[r²SCAN+rVV10] Rb2NaAlO3 [C2/m, no. 12]: density = 3.77 g/cm^3, signed distance to the hull of all other phases (positive above) = 33 meV/atom, cohesive energy (E_coh) = 4.33 eV per atom
[r2SCAN] C-type Pm2O3: density = 6.68 g/cm^3, signed distance to the hull of all other phases (positive above) = -472 meV/atom; vs experimental value: density 6.85 g/cm³ (C-form (cubic))
[r²SCAN+rVV10] Fe2Co2Al [R-3m, no. 166]: density = 7.40 g/cm^3, signed distance to the hull of all other phases (positive above) = 42 meV/atom, cohesive energy (E_coh) = 4.99 eV per atom, density of states at the Fermi level = 0.40 per eV per atom
[r2SCAN] Ba3Pd7C2 [R-3m, no. 166]: density = 8.79 g/cm^3, signed distance to the hull of all other phases (positive above) = 289 meV/atom, cohesive energy (E_coh) = 4.38 eV per atom, density of states at the Fermi level = 0.16 per eV per atom
[r2SCAN] C6H2N2TeBr2 [P21/c, no. 14]: density = 3.04 g/cm^3, signed distance to the hull of all other phases (positive above) = 421 meV/atom, cohesive energy (E_coh) = 4.77 eV per atom
[r2SCAN] VPt4 [Cmmm, no. 65]: density = 18.56 g/cm^3, signed distance to the hull of all other phases (positive above) = 0 meV/atom, cohesive energy (E_coh) = 5.92 eV per atom, density of states at the Fermi level = 0.93 per eV per atom
[r2SCAN] phi-Mn3Al10, no spin: density = 3.90 g/cm^3, cohesive energy (E_coh) = 3.65 eV per atom, density of states at the Fermi level = 0.652 per eV per atom; vs experimental value: Mn3Al10 (P63/mmc): density 3.708 g/cm³ (X-ray)
[r2SCAN] SmAgF4 [I41/amd, no. 141]: density = 6.23 g/cm^3, signed distance to the hull of all other phases (positive above) = 51 meV/atom
[r2SCAN] Ni2RhP [Cmcm, no. 63]: density = 9.06 g/cm^3, signed distance to the hull of all other phases (positive above) = 49 meV/atom, cohesive energy (E_coh) = 5.02 eV per atom, density of states at the Fermi level = 0.64 per eV per atom
[r2SCAN] SnVO2 [R-3m, no. 166]: density = 6.19 g/cm^3, signed distance to the hull of all other phases (positive above) = 133 meV/atom, cohesive energy (E_coh) = 5.29 eV per atom, density of states at the Fermi level = 0.19 per eV per atom
[r2SCAN] LaRu5 [P6/mmm, no. 191]: density = 10.18 g/cm^3, cohesive energy (E_coh) = 5.73 eV per atom, density of states at the Fermi level = 0.961 per eV per atom
[r2SCAN] SrB4O6F2 [P-1, no. 2]: density = 2.77 g/cm^3, signed distance to the hull of all other phases (positive above) = 4 meV/atom, cohesive energy (E_coh) = 6.45 eV per atom
[r2SCAN] Sr2IrNbO6 [C2/m]: density = 7.32 g/cm^3, signed distance to the hull of all other phases (positive above) = 4 meV/atom, cohesive energy (E_coh) = 6.04 eV per atom
[r2SCAN] LaCo2GeN [Cmcm, no. 63]: density = 7.73 g/cm^3, signed distance to the hull of all other phases (positive above) = 61 meV/atom, cohesive energy (E_coh) = 5.04 eV per atom, density of states at the Fermi level = 0.50 per eV per atom
[r2SCAN] Zn2HfO4 [P4322, no. 95]: density = 7.56 g/cm^3, signed distance to the hull of all other phases (positive above) = 77 meV/atom, cohesive energy (E_coh) = 5.44 eV per atom
[r²SCAN+rVV10] La3GaI3 [I4132, no. 214]: density = 5.60 g/cm^3, signed distance to the hull of all other phases (positive above) = -25 meV/atom, cohesive energy (E_coh) = 4.20 eV per atom, density of states at the Fermi level = 0.45 per eV per atom